Computed values

1. tetragonal Cu2CaSiS4 (I-42m, tetragonal): PET-OMAD-S (machine-learned potential) shear modulus (Hill average) 15.59 GPa, Young's modulus (Hill average) 43.26 GPa, elastic constant C11 114.5 GPa, elastic constant C12 75.75 GPa, elastic constant C13 61.90 GPa, elastic constant C33 54.40 GPa
2. orthorhombic InTi3O (Cmmm, orthorhombic): r²SCAN+D3(BJ) calculated band gap 0.00 eV
3. triclinic BiScS2 (P1, triclinic): PBEsol bulk modulus 43 GPa
4. tetragonal Zn2RuLa3 (P4/mmm, tetragonal), biaxially strained by -2.4% in the (001) plane, cell otherwise fixed: HSE06 lowest optical phonon at the zone centre (negative if imaginary) 55.38 cm⁻¹
5. rhombohedral ordered SrSe0.5Te0.5 (R-3m, rhombohedral): PET-OMAD-S (machine-learned potential) shear modulus (Hill average) 23.48 GPa, Young's modulus (Hill average) 57.56 GPa, elastic constant C11 63.80 GPa, elastic constant C12 16.16 GPa, elastic constant C13 24.28 GPa, elastic constant C33 57.90 GPa
6. trigonal NiTeSe (P3m1, trigonal): HISS volume 20.5 Å³ per atom
7. orthorhombic Al3GaYN5 (Imm2, orthorhombic): HSE06+BSE binding energy of the lowest direct exciton 0.353 eV, refractive index at 589 nm with excitons 2.353
8. tetragonal AlRuTa2N2 (P4/nmm, tetragonal): PET-MAD-S 1.6 (machine-learned potential) formation energy -0.74 eV per atom
9. monoclinic AsTe2 (C2/m, monoclinic): HSE06 calculated band gap 0.00 eV
10. TiSiC2 (P-4m2): r2SCAN electron effective mass 0.52 electron masses
11. BaLiIn3 (I-4m2): MACE-MPA-0 (machine-learned potential) (remark: without LO-TO splitting) highest zone-center phonon 226 cm⁻¹
12. tetragonal LiSrO2 (P4/mmm, tetragonal): r²SCAN+D3(BJ)-ATM formation energy -2.06 eV per atom
13. orthorhombic F (Fmmm, orthorhombic), at 2 GPa: GLLB-SC calculated smallest direct gap 5.351 eV
14. MnRe3Ga4Si4 (I4mm): HSE06 calculated band gap 0.87 eV
15. tetragonal InZnAgMn (P4mm, tetragonal), under uniaxial strain of -1.5% in the [110] direction: PET-OMat-S (machine-learned potential) (remark: doubtful: it relaxed to a cell whose proportions differ from the given one's by over 8%) energy relative to the unstrained cell 0.831 meV/atom, uniaxial stress, positive in tension -1.081 GPa
16. rhombohedral ordered HgSe0.2Te0.8 (R3m, rhombohedral): PET-OMat-S (machine-learned potential) shear modulus (Hill average) 14.02 GPa, Young's modulus (Hill average) 36.78 GPa, elastic constant C11 54.75 GPa, elastic constant C12 21.54 GPa, elastic constant C13 19.93 GPa, elastic constant C33 60.65 GPa